DFT results

[vdW-DF] CuAgI2 (space group P-4m2) (remark: doubtful: the cell and its end members may not have kept one structure): alloy formation enthalpy from the F-43m parent compounds CuI and AgI = 5.103 meV atom⁻¹